DFT results

Within PBEsol, a neutral native Hf interstitial (Hfᵢ) in Hf₅Ga₂C₃ (P1̄) (supercell of 30 atoms) is found to have an electronic DOS in a window of about ±0.4 eV centered on the Fermi energy of 0.265 states/eV per atom.

Se-site P (P_Se) (3-fold site) in Co₄InSe₈ (I4̄m2) (1 out of 16) was studied in HSE06, where its substitutional energy equals 0.4 eV.

A neutral Al vacancy (V_Al) (site 3 of 4) in InAl₂Sb₃ (Pm) (24-atom supercell, elemental reference states) was studied in LDA (remark: doubtful: it includes the strain energy of another functional's geometry), where its defect formation enthalpy ΔH_f equals 2.4 eV.

Cu-site Sb (Sb_Cu) in Pt₂CuAl (P4/mmm) (1 out of 8) was studied in r2SCAN, where its lattice constant a equals 3.982 Å, its unit cell dimension c equals 3.559 Å, its mean distance between the dopant and its 12 nearest neighbours equals 2.797 Å and its change in average atomic volume equals 2.596 %.

ordered PdSe₀.₂₅S₁.₇₅ (P3m1) was studied in rMS-RPBEl, where its electronic DOS in a window of about ±0.4 eV centered on the Fermi energy equals 0.291 states/eV per atom.

The (112̄0) facet of CoPd₃ (R3̄m) (film thickness 4.0 Å) was studied in r2SCAN (remark: doubtful: it includes the strain energy of another functional's geometry), where its surface energy γ equals 1.8 J/m2.

Within HSE06, the (112̄0) facet of In₂Al₃P₄Sb (R3m) (film thickness 4.1 Å) is found to have a surface energy γ of 0.6 J/m2.

In the lab, CdTe (F-43m) shows a shear modulus of 14.2 GPa and a Young's modulus of 37.3 GPa. wurtzite CdTe was studied in PBEsol, where its Voigt–Reuss–Hill shear modulus equals 13.87 GPa, its Young's modulus E in the Hill approximation equals 37.47 GPa, its stiffness matrix element C11 equals 61.32 GPa, its stiffness matrix element C12 equals 35.05 GPa, its stiffness matrix element C13 equals 28.39 GPa and its stiffness matrix element C33 equals 71.51 GPa.